Calculated properties

Cu2Al2Se3S (C2); DD-RSH-CAM with spin-orbit coupling; computed band gap: 3.16 eV